Computed values

Q: What does EV93 give for a Rh5Zn(101) slab (P4/mmm) (7.8 Å film)?
A: The workfunction is 3.94 eV.

Task: estimate the r2SCAN+rVV10 result for ZnSnSCl2 (Cmcm).
Answer: ρ 4.267 g/cc, mean nearest-neighbor separation 2.512 Å, unit-cell edge length a 3.803 Å, lattice constant c 9.119 Å and average nearest-neighbor distance around Zn (CN = 6) 2.513 Å

Q: What does HSE06 give for ordered Si0.5Ge0.25Sn0.25 (P2/m)?
A: The calculated energy band gap is 0.26 eV.

Q: What does PBEsol give for the (001) surface of NpN (Fm-3m) (9.6 Å film)?
A: The net spin moment is 1.56 μ_B/atom.

Task: estimate the PBEsol+SOC result for a Cu_Mg center (site 2 of 2) in ordered Mg0.625Zn0.375O (I4/mmm) (1 in 10).
Answer: net spin magnetisation per cell 0.998 μB, maximum spin magnetic moment on a single atom 0.553 μB and highest atom-resolved orbital moment m_L in absolute value 0.102 μB

Task: estimate the r²SCAN result for a V_Pd⁰ center in PdCuSn4 (Fmmm) (24-atom cell).
Answer: average outward breathing displacement of the defect's nearest neighbours -0.078 Å and maximum change in position of a host atom 0.160 Å

Task: estimate the EAM (force field) result for PdAuAg4 (C2/m) (remark: without LO-TO splitting).
Answer: top zone-centre optical mode 182 cm⁻¹

Q: What does r2SCAN+SOC give for a NbPd2Al3(101) slab (P4/mmm) (5.6 Å film)?
A: The workfunction is 4.47 eV.

Task: estimate the r²SCAN result for ordered Sn0.6Ge0.4 (I-4m2).
Answer: near-Fermi-level density of states (DOS, window half-width ≈ 0.4 eV) 0.062 states/eV per atom

Task: estimate the HISS result for a slab model of the (001) surface of Au2Cu3Al2 (about 13 Å thick (on the ordered crystal's own axes), with In for the outermost Al).
Answer: near-Fermi-level density of states (DOS, window half-width ≈ 0.2 eV) 0.239 states/eV per atom

Q: What does HSEsol give for a Co_Ru center in CaRuGa2 (R-3m) (1 in 8)?
A: The near-Fermi-level density of states (DOS, window half-width ≈ 0.4 eV) is 0.378 states/eV per atom.

Q: What does r²SCAN give for WMn2Si (Cmmm)?
A: The bulk modulus K is 291 GPa.

Q: What does MACE-MPA-0 (machine-learned potential) give for La8Pd2Se2SO3 (C2/m)?
A: The bulk modulus K is 71 GPa.

Q: What does HSE06 give for a neutral As vacancy (site 1 of 2) in La6GeAs3S2 (P-1) (36-atom cell, from the pure elements) (remark: doubtful: it includes the strain energy of another functional's geometry)?
A: The defect formation enthalpy ΔH_f is 3.80 eV.

Task: estimate the MACE-MPA-0 (machine-learned potential) result for a V_Ir⁰ center (next to 11 Ir and 1 Pt) in Ir8Pt (I4/mmm) (27-atom cell, Ir-rich).
Answer: defect formation enthalpy ΔH_f 1.69 eV

Task: estimate the HSE06 result for a neutral Se interstitial in Mg2SeTe (R3m) (52-atom cell, from the pure elements).
Answer: defect formation enthalpy ΔH_f 0.90 eV